ZrNbCo4 (F-43m), neutral Zr-on-Co antisite, 24-atom cell, from the pure elements | PBEsol | E_form: 1.40 eV